First-principles data

| Formula | Symmetry | Theory | Result |
|---|---|---|---|
| NiPd<sub>4</sub>Se | C2/m | r2SCAN meta-GGA | average volume per atom 14.7 Å³ per atom |
| ordered TiSi<sub>0.75</sub>Ge<sub>0.25</sub> | P2/m | PET-OMAD-S (machine-learned potential) | bulk modulus B<sub>0</sub> 127 GPa |